Within r2SCAN meta-GGA, RbMgBO3 (space group P213, No. 198) is found to have an energy of formation of -2.6 eV/atom.
Cs2Sr4Te5 (space group P-3m1, No. 164) was studied in r2SCAN+rVV10, where its density equals 4.63 g/cm³ and its cohesive energy equals 3.72 eV/atom.
Within HSE06 hybrid DFT, Mg3Si2B14 (space group Pm, No. 6) is found to have a calculated band gap of 0.4 eV.
The (001) facet of NiPd2Ag2Al2 (space group I4/mmm, No. 139) was studied in the study of adsorption in HSE06+D4 (starting from r2SCAN's structures), where its adsorption energy of O by HSE06+D4 equals 2.46 eV.
Within r2SCAN meta-GGA, NaSr5Mn6O18 (space group P63/mcm, No. 193) is found to have a calculated band gap of 0.0 eV.
Hf3As3Te (space group I-43m, No. 217) was studied in r2SCAN meta-GGA, where its energy of formation equals -1.0 eV/atom.
Within r2SCAN meta-GGA, Cs2TiW3O12 (space group R3m, No. 160) is found to have a net moment of 0.0 μB/atom.
Within G0W0 with spin-orbit coupling, Ca2Cd2As2Se (space group R-3m, No. 166) is found to have a calculated band gap of 1.8 eV.
Rb5Ba3WSb3O16 (space group P1, No. 1) was studied in r2SCAN meta-GGA, where its density equals 4.94 g/cm³, its energy above competing phases equals 25 meV/atom and its cohesive energy equals 4.69 eV/atom.
Within r2SCAN meta-GGA, LiSr2Mg2AlN4 (space group P21/m, No. 11) is found to have a volume of 14 Å³/atom.
Within HSE06 hybrid DFT, GdAsO4 (space group P4/nbm, No. 125) is found to have a calculated least direct gap of 5.58 eV.
Within r2SCAN+rVV10, NdCoSi (space group P213, No. 198) (remark: 4f moments left out) is found to have a net moment of 0.0 μB/atom.